formula	case	theory	remark	result
stepped 4H-SiC(0001) surface with bilayer steps, H-terminated except at the reaction site	reaction C2H2(g) → C2H2* (addition to dangling bonds; one C atom bonds to each site) at an atom of a step's edge and a top atom bonded to it (bare C and bare Si), 2.62 nm² surface cell	ωB97M-V//r2SCAN+rVV10	not checked against measurements	pre-reaction adsorption energy, negative when bound -0.68 eV; product energy referenced to the separated reactants -2.97 eV
Si(111):H with one H per top Si	etch step (*Si)GeBr3 + HF(g) → *SiH + GeBr3F(g) (HF breaking the last Ge-Si back bond), 1.15 nm² surface cell	HSE06-D3(BJ)//r2SCAN+rVV10	not checked against measurements	binding energy of the reactant on the surface before reaction (negative if bound) -0.23 eV; overall reaction energy, separated reactants to separated products 0.72 eV; energy of the adsorbed products relative to the separated reactants, before desorption 0.30 eV; energy change on desorption of the gaseous product 0.42 eV
clean germanium-terminated silicon (001) surface, 2×1	reaction Si2H6(g) → SiH3* + SiH3* (dissociative adsorption; the two halves go to neighbouring atoms of two dimers in one row) at whichever two nearby dimer atoms give the lowest path (bare Ge and bare Ge), 2.36 nm² surface cell	rev-vdW-DF2//r2SCAN+rVV10	not checked against measurements	pre-reaction adsorption energy, negative when bound -0.51 eV; product energy referenced to the separated reactants -1.50 eV; reaction energy at the most stable site found, from separated reactants to product -1.72 eV
silanol-terminated alpha-cristobalite SiO<sub>2</sub> (101) surface, 4.9 OH nm⁻², all single silanols	etch step (*O)3SiF + FNO(g) → (*O)2SiF2 + *ONO (FNO breaking the Si-O back bond), 1.63 nm² surface cell	RPBE//r2SCAN+rVV10	not checked against measurements	binding energy of the reactant on the surface before reaction (negative if bound) -0.13 eV; energy of reaction, separated reactants to product 1.17 eV
H-covered AlN(0001)-2×2 with N adatoms	reaction SiH4(g) + H* → SiH3* + H2(g) (exchange with a surface group; the molecule's H atom bonds to the surface group's H atom, and the rest of the molecule stays on the surface) at a surface N adatom, 1.00 nm² cell	r2SCAN+rVV10	not checked against measurements	pre-reaction adsorption energy, negative when bound -0.25 eV
hydroxylated beta-Ga<sub>2</sub>O<sub>3</sub> (010) surface with 5.8 terminal and 5.8 bridging OH groups per square nanometre	reaction O-H* + SnI4 → O-SnI3* + HI (first ligand exchange), 1.37 nm² surface cell	RPBE//r2SCAN+rVV10	not checked against measurements	pre-reaction adsorption energy, negative when bound 0.54 eV; reaction energy ΔE, separated reactants → separated products 1.07 eV; ΔE<sub>rxn</sub> from the separated reactants to the separated products, at the most favourable site found 1.15 eV; E(adsorbed products) − E(separated reactants), before desorption 1.28 eV; ΔE<sub>des</sub> of the gaseous product -0.21 eV
Cl/Ge(001)-(2×1), Cl-covered everywhere but the reaction site	reaction Si2H6(g) → Si2H5* + H* (dissociative adsorption) at the two atoms of one dimer (bare Ge and bare Ge), 2.56 nm² surface cell	HSE06-D3(BJ)//r2SCAN+rVV10	not checked against measurements	pre-reaction adsorption energy, negative when bound -1.09 eV; product energy referenced to the separated reactants -1.93 eV
clean m-HfO<sub>2</sub>(001)	etch step Cl2(g) → Cl (on 1 Hf and 1 O) + Cl (on 2 Hf) (Cl2 breaking its Cl-Cl bond), 1.06 nm² surface cell	rev-vdW-DF2//r2SCAN+rVV10	not checked against measurements; the surface is metastable, as it has a lower form	binding energy of the reactant on the surface before reaction (negative if bound) -0.70 eV; energy of reaction, separated reactants to product -1.51 eV